Computed values

Task: estimate the r²SCAN+rVV10 result for amorphous 63.9SiO2-21.1Y2O3-15Al2O3 (mol%) (remark: a learned potential made the glass).
Answer: volumetric mass density 3.512 g/cm^3, Young's modulus (Y) 93.553 GPa, average coordination number of the cations 4.923, average bond length 1.958 angstrom and ΔE_form -3.304 eV per atom

Q: What does r²SCAN+rVV10 give for amorphous In15Te67Se18 (remark: a learned potential made the glass)?
A: The volumetric mass density is 5.728 g/cm^3, the Young's modulus (Y) is 23.865 GPa, the average coordination number is 2.813, the average bond length is 2.802 angstrom and the ΔE_form is -0.105 eV per atom.

Task: estimate the r²SCAN+rVV10 result for amorphous Ge46Ga12Sb11Se31 (remark: a learned potential made the glass).
Answer: density d 5.10 g/cm^3

Task: estimate the r²SCAN+rVV10 result for amorphous Sb16Te70Se14 (remark: a learned potential made the glass).
Answer: volumetric mass density 5.678 g/cm^3, Young's modulus (Y) 19.769 GPa, average coordination number 2.447, average bond length 2.815 angstrom and ΔE_form 0.046 eV per atom